LAK + Boltzmann transport with a constant mean free path predicts that Ca3Pd in Pnma, no. 62 (r2SCAN-optimized geometry with lattice parameters c < a < b) (remark: the same calculation in r2SCAN missed its lab check; the mean Hall coefficient's sign depends on the scattering that is assumed) has a weak-field ordinary Hall coefficient at 295 K with the magnetic field along the a axis of -1.34 ×10⁻¹⁰ m³/C, an ordinary Hall effect (OHE) coefficient in a weak b-axis magnetic field at 295 K (negative for electrons) of 0.077 ×10⁻¹⁰ m³/C, a low-field ordinary Hall coeff. (295 K, B ∥ c, n-type negative) of 2.45 ×10⁻¹⁰ m³/C and an orientationally averaged weak-field ordinary Hall coefficient at 295 K of 0.395 ×10⁻¹⁰ m³/C.
PBEsol + Boltzmann transport with a constant relaxation time gives CuBe2 in Fd-3m, no. 227 (after r2SCAN structural relaxation) (remark: the same calculation in r2SCAN missed its lab check on Hall coefficients for a constant mean free path; the mean Hall coefficient's sign depends on the scattering that is assumed) a weak-field ordinary Hall coefficient at 295 K of -0.219 ×10⁻¹⁰ m³/C.
r2SCAN + Boltzmann transport with a constant relaxation time predicts that Ru5Si3 in Pbam, no. 55 (r2SCAN-optimized geometry with lattice parameters c < a < b) (remark: this method missed its lab check on Hall coefficients for a constant mean free path; the mean Hall coefficient's sign depends on the scattering that is assumed; so anisotropic that a polycrystal's value can lie far from the mean) has a weak-field ordinary Hall coefficient at 295 K with the magnetic field along the a axis of -0.528 ×10⁻¹⁰ m³/C, an ordinary Hall effect (OHE) coefficient in a weak b-axis magnetic field at 295 K (negative for electrons) of 0.818 ×10⁻¹⁰ m³/C, a low-field ordinary Hall coeff. (295 K, B ∥ c, n-type negative) of -1.72 ×10⁻¹⁰ m³/C and an orientationally averaged weak-field ordinary Hall coefficient at 295 K of -0.478 ×10⁻¹⁰ m³/C.
r2SCAN + Boltzmann transport with a constant relaxation time predicts that Li2AuSn in F-43m, no. 216 (after r2SCAN structural relaxation) (remark: this method missed its lab check on Hall coefficients for a constant mean free path) has a weak-field ordinary Hall coefficient at 295 K of 2.22 ×10⁻¹⁰ m³/C.
r2SCAN + Boltzmann transport with a constant mean free path gives MgGa in I4_1/a, no. 88 (after r2SCAN structural relaxation) (remark: this method missed its lab check) a weak-field ordinary Hall coefficient at 295 K with the magnetic field along the a axis of 1.50 ×10⁻¹⁰ m³/C, a low-field ordinary Hall coeff. (295 K, B ∥ c, n-type negative) of 3.00 ×10⁻¹⁰ m³/C and an orientationally averaged weak-field ordinary Hall coefficient at 295 K of 2.00 ×10⁻¹⁰ m³/C.
HSE06 + Boltzmann transport with a constant relaxation time gives BaRh2Ge2 in I4/mmm (r2SCAN structure) (remark: the same calculation in r2SCAN missed its lab check on Hall coefficients for a constant mean free path; the mean Hall coefficient's sign depends on the scattering that is assumed) a weak-field ordinary Hall coefficient at 295 K with the magnetic field along the a axis of 11.7 ×10⁻¹⁰ m³/C, a low-field ordinary Hall coeff. (295 K, B ∥ c, n-type negative) of -6.33 ×10⁻¹⁰ m³/C and an orientationally averaged weak-field ordinary Hall coefficient at 295 K of 5.70 ×10⁻¹⁰ m³/C.
r2SCAN with spin–orbit coupling + Boltzmann transport with a constant relaxation time predicts that LaAu in Pnma, no. 62 (r²SCAN geometry, b < c < a setting) (remark: the same calculation in r2SCAN missed its lab check on Hall coefficients for a constant mean free path; a component's sign depends on the scattering that is assumed) has a weak-field ordinary Hall coefficient at 295 K with the magnetic field along the a axis of 5.64 ×10⁻¹⁰ m³/C, an ordinary Hall effect (OHE) coefficient in a weak b-axis magnetic field at 295 K (negative for electrons) of -4.79 ×10⁻¹⁰ m³/C, a low-field ordinary Hall coeff. (295 K, B ∥ c, n-type negative) of -9.91 ×10⁻¹⁰ m³/C and an orientationally averaged weak-field ordinary Hall coefficient at 295 K of -3.02 ×10⁻¹⁰ m³/C.
r2SCAN + Boltzmann transport with a constant mean free path predicts that Fe2P-type Pt2Ge in P-62m, no. 189 (after r2SCAN structural relaxation) (remark: this method missed its lab check; the mean Hall coefficient's sign depends on the scattering that is assumed) has a weak-field ordinary Hall coefficient at 295 K with the magnetic field along the a axis of 5.80 ×10⁻¹⁰ m³/C, a low-field ordinary Hall coeff. (295 K, B ∥ c, n-type negative) of -2.44 ×10⁻¹⁰ m³/C and an orientationally averaged weak-field ordinary Hall coefficient at 295 K of 3.05 ×10⁻¹⁰ m³/C.
r2SCAN with spin–orbit coupling + Boltzmann transport with a constant mean free path gives LaNiAsO in P4/nmm (r2SCAN structure) (remark: the same calculation in r2SCAN missed its lab check; the mean Hall coefficient's sign depends on the scattering that is assumed; so anisotropic that a polycrystal's value can lie far from the mean; numerically unsure, as it hardly conducts in one direction) a weak-field ordinary Hall coefficient at 295 K with the magnetic field along the a axis of 0.824 ×10⁻¹⁰ m³/C, a low-field ordinary Hall coeff. (295 K, B ∥ c, n-type negative) of -0.966 ×10⁻¹⁰ m³/C and an orientationally averaged weak-field ordinary Hall coefficient at 295 K of 0.228 ×10⁻¹⁰ m³/C.
LAK + Boltzmann transport with a constant mean free path predicts that Nb5Si3 in I4/mcm (r2SCAN structure) (remark: the same calculation in r2SCAN missed its lab check) has a weak-field ordinary Hall coefficient at 295 K with the magnetic field along the a axis of -4.57 ×10⁻¹⁰ m³/C, a low-field ordinary Hall coeff. (295 K, B ∥ c, n-type negative) of -6.22 ×10⁻¹⁰ m³/C and an orientationally averaged weak-field ordinary Hall coefficient at 295 K of -5.12 ×10⁻¹⁰ m³/C.
PBEsol + Boltzmann transport with a constant relaxation time gives YPd in Cmcm, no. 63 (r2SCAN-optimized geometry with lattice parameters a < c < b) (remark: the same calculation in r2SCAN missed its lab check on Hall coefficients for a constant mean free path; the mean Hall coefficient's sign depends on the scattering that is assumed; so anisotropic that a polycrystal's value can lie far from the mean) a weak-field ordinary Hall coefficient at 295 K with the magnetic field along the a axis of -0.344 ×10⁻¹⁰ m³/C, an ordinary Hall effect (OHE) coefficient in a weak b-axis magnetic field at 295 K (negative for electrons) of 0.467 ×10⁻¹⁰ m³/C, a low-field ordinary Hall coeff. (295 K, B ∥ c, n-type negative) of -0.477 ×10⁻¹⁰ m³/C and an orientationally averaged weak-field ordinary Hall coefficient at 295 K of -0.118 ×10⁻¹⁰ m³/C.
LAK + Boltzmann transport with a constant relaxation time gives MgNi2P in Pnma, no. 62 (r²SCAN geometry, cell setting with c < b < a) (remark: the same calculation in r2SCAN missed its lab check on Hall coefficients for a constant mean free path; a component's sign depends on the scattering that is assumed; so anisotropic that a polycrystal's value can lie far from the mean) a weak-field ordinary Hall coefficient at 295 K with the magnetic field along the a axis of -2.32 ×10⁻¹⁰ m³/C, an ordinary Hall effect (OHE) coefficient in a weak b-axis magnetic field at 295 K (negative for electrons) of -0.576 ×10⁻¹⁰ m³/C, a low-field ordinary Hall coeff. (295 K, B ∥ c, n-type negative) of -4.26 ×10⁻¹⁰ m³/C and an orientationally averaged weak-field ordinary Hall coefficient at 295 K of -2.39 ×10⁻¹⁰ m³/C.